Simulation summary

formula & system & functional & remark & result \\
\hline
amorphous HfO2 with 6.7 OH per 100 Å² of surface & reaction O-H* + HfCl4 → O-HfCl3* + HCl at a full inhibitor layer of (dimethylamino)trimethylsilane (bound by SiMe3(NMe2) + H* → SiC3H9* + C2H7N; 2.5 per nm²), 1.19 nm² supercell & r²SCAN+rVV10 & one patch of a glass that a learned potential made & H–Cl distance of the forming or breaking bond in the activated complex 1.37 Å; Hf–O distance of the forming or breaking bond in the activated complex 2.09 Å; O–H distance of the forming or breaking bond in the activated complex 1.55 Å; Hf–Cl distance of the forming or breaking bond in the activated complex 2.92 Å \\
hydroxylated monoclinic ZrO2 (-111) surface with a bridging OH density of 4.5 nm⁻² & reaction O-H* + MoO2Cl2 → O-MoO2Cl* + HCl at a full inhibitor layer of acetic acid (bound by AcOH + OH* → C2H3O2* + H2O; 4.5 per nm²), less one molecule per cell,, 1.33 nm² supercell & r²SCAN+rVV10 & - & H–Cl distance of the forming or breaking bond in the activated complex 1.84 Å; shorter of the two Mo-O distances involved in the reaction at the transition state 2.06 Å; reacting Mo-O distance at the transition state (longer of two) 2.19 Å; O–H distance of the forming or breaking bond in the activated complex 1.02 Å; Mo–Cl distance of the forming or breaking bond in the activated complex 3.01 Å \\
amorphous TiO2 with 4.1 OH per 100 Å² of surface & reaction O-H* + HfCl4 → O-HfCl3* + HCl at a full inhibitor layer of butanethiol (bound by BuSH + OH* → C4H9S* + H2O; 2.7 per nm²), 1.46 nm² supercell & r²SCAN+rVV10 & an unconfirmed saddle; one patch of a glass that a learned potential made & H–Cl distance of the forming or breaking bond in the activated complex 1.35 Å; Hf–O distance of the forming or breaking bond in the activated complex 2.08 Å; O–H distance of the forming or breaking bond in the activated complex 1.68 Å; Hf–Cl distance of the forming or breaking bond in the activated complex 3.08 Å \\
amorphous SiO2 with 4.1 OH per 100 Å² of surface & reaction O-H* + HfCp2Cl2 → O-Hf(C5H5)2Cl* + HCl (HfCp2Cl2 = dichlorobis(cyclopentadienyl)hafnium) at a full inhibitor layer of acetic acid (bound by AcOH + OH* → C2H3O2* + H2O; 3.4 per nm²), less one molecule per cell,, 1.45 nm² supercell & r²SCAN+rVV10 & an unconfirmed saddle; one patch of a glass that a learned potential made; the slab has a lower form & H–Cl distance of the forming or breaking bond in the activated complex 1.46 Å; Hf–O distance of the forming or breaking bond in the activated complex 2.12 Å; O–H distance of the forming or breaking bond in the activated complex 1.35 Å; Hf–Cl distance of the forming or breaking bond in the activated complex 3.72 Å \\
amorphous Al2O3 with 7.2 OH per nm² & reaction O-H* + MoCl5 → O-MoCl4* + HCl at a full inhibitor layer of dichlorodimethylsilane (bound by SiMe2Cl2 + H* → SiC2H6Cl* + HCl; 3.6 per nm²), less one molecule per cell,, 1.11 nm² cell & r²SCAN+rVV10 & one patch of a glass that a learned potential made; the slab has a lower form & H–Cl distance of the forming or breaking bond in the activated complex 1.55 Å; Mo–O distance of the forming or breaking bond in the activated complex 1.84 Å; O–H distance of the forming or breaking bond in the activated complex 1.17 Å; Mo–Cl distance of the forming or breaking bond in the activated complex 2.85 Å \\
Cu2O(100) surface bearing 5.6 bridging OH groups per nm², representing the native oxide of copper & reaction O-H* + HfCl4 → O-HfCl3* + HCl at a full inhibitor layer of ethanol (bound by EtOH + OH* → C2H5O* + H2O; 5.6 per nm²), less one molecule per cell,, 1.43 nm² supercell & r²SCAN+rVV10 & - & H–Cl distance of the forming or breaking bond in the activated complex 1.38 Å; Hf–O distance of the forming or breaking bond in the activated complex 1.96 Å; O–H distance of the forming or breaking bond in the activated complex 1.58 Å; Hf–Cl distance of the forming or breaking bond in the activated complex 2.78 Å \\
bare tungsten(110) & reaction [C4H3N]H* + HfCl4 → [C4H3N]HfCl3* + HCl at a full inhibitor layer of pyrrole (bound by pyrrole → C4H4N* + ½ H2; 4.7 per nm²), 1.48 nm² supercell & r²SCAN+rVV10 & - & H–Cl distance of the forming or breaking bond in the activated complex 2.16 Å; Hf–N distance of the forming or breaking bond in the activated complex 2.25 Å; N–H distance of the forming or breaking bond in the activated complex 1.36 Å; Hf–Cl distance of the forming or breaking bond in the activated complex 2.49 Å \\
H-terminated Si(100)-(2×1), one H per surface dimer atom & reaction Si-H* + MoCl5 → Si-MoCl4* + HCl at a full inhibitor layer of butylphosphonic acid (bound by BuPO3H2 + H* → PC4H10O3* + H2; 5.1 per nm²), less one molecule per cell,, 1.18 nm² supercell & r²SCAN+rVV10 & an unconfirmed saddle & H–Cl distance of the forming or breaking bond in the activated complex 1.52 Å; Mo–Si distance of the forming or breaking bond in the activated complex 2.82 Å; Si–H distance of the forming or breaking bond in the activated complex 1.87 Å; Mo–Cl distance of the forming or breaking bond in the activated complex 2.41 Å \\
amorphous Si3N4 with 4.3 NH2 and 4.3 NH per nm² & reaction [C4H10O3Si]H* + MoO2Cl2 → [C4H10O3Si]MoO2Cl* + HCl at a full inhibitor layer of butyltrihydroxysilane (bound by Si(nBu)(OH)3 + NH2* → SiC4H11O3* + NH3; 3.4 per nm²), less one molecule per cell,, 1.16 nm² cell & r²SCAN+rVV10 & one patch of a glass that a learned potential made; the reference layer relaxed to a lower form; the slab has a lower form & H–Cl distance of the forming or breaking bond in the activated complex 1.47 Å; Mo–O distance of the forming or breaking bond in the activated complex 1.96 Å; O–H distance of the forming or breaking bond in the activated complex 1.30 Å; Mo–Cl distance of the forming or breaking bond in the activated complex 2.82 Å \\
amorphous Ta2O5 with 4.7 OH per 100 Å² of surface & reaction O-H* + HfCl4 → O-HfCl3* + HCl at a full inhibitor layer of butanethiol (bound by BuSH + OH* → C4H9S* + H2O; 3.1 per nm²), 1.27 nm² supercell & r²SCAN+rVV10 & an unconfirmed saddle; one patch of a glass that a learned potential made; the slab has a lower form & H–Cl distance of the forming or breaking bond in the activated complex 1.40 Å; Hf–O distance of the forming or breaking bond in the activated complex 2.09 Å; O–H distance of the forming or breaking bond in the activated complex 1.46 Å; Hf–Cl distance of the forming or breaking bond in the activated complex 2.77 Å \\
wz-CoO(0001) with 5.7 bridging OH nm⁻², as a model of the native oxide on cobalt & reaction O-H* + MoO2Cl2 → O-MoO2Cl* + HCl at a full inhibitor layer of acetic acid (bound by AcOH + OH* → C2H3O2* + H2O; 5.7 per nm²), less one molecule per cell,, 1.40 nm² supercell & r²SCAN+rVV10 & - & H–Cl distance of the forming or breaking bond in the activated complex 1.46 Å; Mo–O distance of the forming or breaking bond in the activated complex 1.85 Å; O–H distance of the forming or breaking bond in the activated complex 1.35 Å; Mo–Cl distance of the forming or breaking bond in the activated complex 2.88 Å \\